Calculated properties

When trigonal SnHfMoS6 [P3m1] (at 6 GPa) is calculated with HSE06, the calculated bandgap energy is 0.00 eV.
When orthorhombic MoRu2Co [Pmm2] is calculated with optB88-vdW, the calculated bandgap energy is 0.00 eV.
We ran WC on trigonal InGa5P3Sb3 [P3m1] and found that its calculated bandgap energy is 0.00 eV.
When trigonal SrAl2SnO6 [P-3m1] is calculated with HSE06+D3, the calculated bandgap energy is 2.87 eV.
As measured, NiTi (phase not stated) has a band gap of 0 eV (metallic, no gap). When R-phase NiTi [P-3] is calculated with HSE06, the calculated bandgap energy is 0.00 eV.
When orthorhombic CoAu3In3Sn [Pmm2] (spins alternating (001) planes) is calculated with optPBE-vdW, the calculated bandgap energy is 0.00 eV.
When monoclinic La4GeAsTe2 [P2/m] (-1% biaxial strain in the (010) plane) is calculated with HSE06, the calculated bandgap energy is 0.00 eV.
We ran HISS on orthorhombic Ni5B2 [Cmmm] (no spin) and found that its calculated bandgap energy is 0.00 eV.
When Zr2S3Se [Pm] is calculated with LDA, the calculated bandgap energy is 0.56 eV.
We ran PBEsol on Co4Rh5Zn [P4/mmm] (+1% uniaxial strain along [100]) and found that its calculated bandgap energy is 0.00 eV.
We ran PBEsol on cubic NbNi3Te4 [P-43m] and found that its calculated bandgap energy is 0.00 eV.
We ran r²SCAN+SOC on monoclinic In4AlN3As2 [Cm] and found that its calculated bandgap energy is 0.00 eV.
We ran PBEsol on monoclinic Mg2Sn2P3As [C2] and found that its calculated bandgap energy is 1.04 eV.
When monoclinic Ge2MnSe4 [C2/m] (spins 120° spiral) is calculated with HSE06, the calculated bandgap energy is 0.00 eV.
When trigonal Ru3CuAl2 [P3m1] is calculated with LDA, the calculated bandgap energy is 0.00 eV.
We ran PBEsol on hexagonal YPd2Mg3 [P6/mmm] (on the lattice of YNi2Mg3) and found that its calculated bandgap energy is 0.00 eV.